DFT results

| Crystal | Case | Method | Remark | ¹⁷O quadrupole coupling constant (C_Q) [MHz] |
|---|---|---|---|---|
| low-density amorphous InGaZnO4 (5.53 g/cm³) | O atom (bonded to 1 Ga and 2 Zn; to 1 Ga and 3 Zn without the defect; 3.59 Å from the defect) at interstitial H (charge -1; as H on metal; nearest metals Zn at 1.6 Å, Zn at 1.7 Å, In at 2.3 Å, Ga at 3.3 Å and Zn at 3.5 Å) | LAK on r2SCAN geometries | such values missed their lab check; a learned potential made the glass; usually not the lowest form at this charge | 3.41 |